Computed values

## Ca8Te3SeH8 (space group C2/m)
DFT (PBEsol) results
mean distance between the calcium site and the 4 closest atoms: 2.283 angstrom

## CaZn3O4 (space group Cm)
r2SCAN meta-GGA results
mean distance between the calcium site and the 4 closest atoms: 2.179 angstrom